Computed values

1. Cd3Ga5Mg in Fmm2, orthorhombic: PBEsol calculated band gap 0.00 eV
2. ThPtAl in P-62m, (10-10) surface, 18.7 Å film: HSE06 calculated band gap 0.00 eV
3. Bi2O4Zn in C2/m, monoclinic, (010) facet, 6.8 Å film: PBEsol calculated band gap 2.15 eV
4. ZrAuCuNi3 in R3m: PBEsol+DMFT calculated band gap 0.00 eV
5. Ag4O5Te in I4/m, tetragonal, (100) facet, 12.4 Å film: HSE06 (remark: doubtful) calculated band gap 0.24 eV
6. PPtRu in F-43m, cubic: rMGGAC calculated band gap 0.00 eV
7. HfTi2VSe8 in P2/m: PBEsol calculated band gap 0.00 eV
8. Cd8SeTe7 in Pmm2, orthorhombic: PBEsol calculated band gap 0.52 eV
9. RhSbZn in F-43m, cubic, (110) facet, 8.6 Å film: r2SCAN calculated band gap 0.00 eV
10. AuCu5Sn6 in P-31m, trigonal: BLYP calculated band gap 0.00 eV
11. Co2Ni2Ru3 in R-3m, rhombohedral, (10-11) facet, 8.9 Å film: r2SCAN calculated band gap 0.00 eV
12. La4AlSbSeS in P-1: HSE06 calculated band gap 0.00 eV